Computed values

1. gaseous VCp2, name: bis(cyclopentadienyl)vanadium: PBE0-D3(BJ)//ωB97X-D3(BJ) vertical IP 6.72 eV, adiabatic ionisation potential (AIP) 6.63 eV
2. gaseous Mo(Me-amd)2, name: bis(N,N'-dimethylacetamidinato)molybdenum: r2SCAN-D4//ωB97X-D3(BJ) (remark: not checked against measurements) vertical IP 5.50 eV, adiabatic ionisation potential (AIP) 5.31 eV
3. gaseous InMe2(dmae), name: (2-dimethylaminoethoxo)dimethylindium: B2GP-PLYP-D3(BJ)//ωB97X-D3(BJ) (remark: not checked against measurements) vertical IP 8.34 eV, adiabatic ionisation potential (AIP) 7.84 eV
4. gaseous B(iPr)Cl2, name: dichloro(isopropyl)borane: ωB97M-V//ωB97X-D3(BJ) vertical IP 10.82 eV, adiabatic ionisation potential (AIP) 9.88 eV
5. gaseous Rh(thd)(CO), name: carbonyl(2,2,6,6-tetramethyl-3,5-heptanedionato)rhodium: ωB97M-V//ωB97X-D3(BJ) (remark: not checked against measurements) vertical IP 7.54 eV, adiabatic ionisation potential (AIP) 7.32 eV, vertical electron affinity 0.95 eV, adiabatic electron affinity EA_ad 1.52 eV
6. gaseous Ge(SiH3)2, name: bis(silyl)germanium: B2GP-PLYP-D3(BJ)//ωB97X-D3(BJ) vertical IP 8.53 eV
7. gaseous TaCl3I, name: trichloroiodotantalum: CCSD(T)//ωB97X-D3(BJ) (remark: not checked against measurements) vertical IP 7.19 eV, adiabatic ionisation potential (AIP) 6.97 eV, adiabatic electron affinity EA_ad 2.01 eV
8. gaseous ReO3, name: rhenium trioxide: ωB97M-V//ωB97X-D3(BJ) (remark: unsure, as CCSD(T) disagrees) vertical IP 11.32 eV
9. gaseous BMe(OMe)2, name: dimethoxy(methyl)borane: r2SCAN-D4//ωB97X-D3(BJ) (remark: not checked against measurements) vertical IP 9.90 eV, adiabatic ionisation potential (AIP) 9.60 eV
10. gaseous MgCp(SH), name: (cyclopentadienyl)(sulfanyl)magnesium: r2SCAN-D4//ωB97X-D3(BJ) (remark: not checked against measurements) vertical IP 8.36 eV, adiabatic ionisation potential (AIP) 8.30 eV, adiabatic electron affinity EA_ad 0.37 eV, vertical detachment energy of the anion 1.05 eV
11. gaseous RhCl3, name: rhodium trichloride: CCSD(T)//ωB97X-D3(BJ) (remark: not checked against measurements; a ground state's spin is unsure) vertical IP 10.03 eV, adiabatic ionisation potential (AIP) 10.01 eV, adiabatic electron affinity EA_ad 4.14 eV
12. gaseous NbCl5(NH3), name: amminepentachloroniobium: PBE0-D3(BJ)//ωB97X-D3(BJ) (remark: not checked against measurements) vertical IP 10.19 eV, adiabatic ionisation potential (AIP) 9.54 eV, vertical electron affinity 2.50 eV, adiabatic electron affinity EA_ad 2.85 eV, vertical detachment energy of the anion 3.08 eV
13. gaseous Rh(C2H4)(CO), name: carbonyl(ethylene)rhodium: CCSD(T)//ωB97X-D3(BJ) (remark: not checked against measurements) vertical IP 8.17 eV, vertical electron affinity 1.56 eV, adiabatic electron affinity EA_ad 1.79 eV, vertical detachment energy of the anion 1.97 eV
14. gaseous ZnH(vinyl), name: hydrido(vinyl)zinc: PBE0-D3(BJ)//ωB97X-D3(BJ) (remark: not checked against measurements) vertical IP 9.79 eV, adiabatic ionisation potential (AIP) 9.07 eV
15. gaseous Ga(vinyl)3, name: trivinylgallium: PBE0-D3(BJ)//ωB97X-D3(BJ) (remark: not checked against measurements) vertical IP 9.36 eV, adiabatic ionisation potential (AIP) 8.55 eV, adiabatic electron affinity EA_ad 0.35 eV, vertical detachment energy of the anion 0.84 eV
16. gaseous GaCl(NH2)2, name: diamidochlorogallium: PBE0-D3(BJ)//ωB97X-D3(BJ) vertical IP 9.32 eV